First-principles data

With DFT (PBEsol), we obtain for gamma-MoC (P-6m2) a DOS near E_F (about ±0.2 eV) of 0.214 states/eV per atom and a mean magnitude of the group velocity on the Fermi surface of 5.632 10⁵ m/s.
With vdW-DF-cx, we obtain for tetragonal Ba2SnPbO6 (P4/mmm) (remark: doubtful) a DOS near E_F (about ±0.2 eV) of 0.081 states/eV per atom.
With DFT (PBEsol), we obtain for orthorhombic NbTi3C2Si2 (Pmm2) ((010)-plane biaxial strain: -0.5%) a DOS near E_F (about ±0.2 eV) of 0.644 states/eV per atom, an elastic strain energy of 0.720 meV/atom and a half-trace of the in-plane stress tensor (compression negative) of -1.622 GPa.
With DFT (PBE), we obtain for monoclinic Ga3NPAs (Cm) ((001)-plane biaxial strain: +1%) a DOS near E_F (about ±0.2 eV) of 0.012 states/eV per atom.
With DFT (PBEsol), we obtain for trigonal CoPtCu (P3m1) ((0001)-plane biaxial strain: +0.8%) a DOS near E_F (about ±0.2 eV) of 0.942 states/eV per atom, a mean magnitude of the group velocity on the Fermi surface of 3.620 10⁵ m/s, a spin polarisation near the Fermi level of -62.14 %, a maximum atom-resolved spin moment of 1.773 μ_B, an elastic strain energy of 1.843 meV/atom and a half-trace of the in-plane stress tensor (compression negative) of 3.314 GPa.
With rev-vdW-DF2, we obtain for orthorhombic PbZnSSe (Amm2) a DOS near E_F (about ±0.2 eV) of 0.279 states/eV per atom and a mean magnitude of the group velocity on the Fermi surface of 3.682 10⁵ m/s.
With MS2, we obtain for trigonal WTiS3Te (P3m1) a DOS near E_F (about ±0.2 eV) of 0.430 states/eV per atom.
With DFT (PBE), we obtain for cubic GaNi2Cu (Fm-3m) (in the unit cell of TiNi2Cu) a DOS near E_F (about ±0.2 eV) of 0.604 states/eV per atom, a mean magnitude of the group velocity on the Fermi surface of 4.755 10⁵ m/s and a maximum atom-resolved spin moment of 0.000 μ_B.
With optB88-vdW, we obtain for tetragonal PdHgPb4 (I422) ([001] axis strained uniaxially by +1%) a DOS near E_F (about ±0.2 eV) of 0.414 states/eV per atom, an elastic strain energy of 0.376 meV/atom and a σ_uniaxial (tensile > 0) of 0.424 GPa.
With DFT (PBEsol), we obtain for RuWO5 (I4mm) a DOS near E_F (about ±0.2 eV) of 0.589 states/eV per atom, a spin polarisation near the Fermi level of -8.61 % and a maximum atom-resolved spin moment of 0.404 μ_B.
With r2SCAN+rVV10, we obtain for rhombohedral CuGaF4 (R-3m) (remark: doubtful) a DOS near E_F (about ±0.2 eV) of 0.268 states/eV per atom.
With DFT (PBE), we obtain for fcc Sb a DOS near E_F (about ±0.2 eV) of 0.719 states/eV per atom and a mean magnitude of the group velocity on the Fermi surface of 13.42 10⁵ m/s.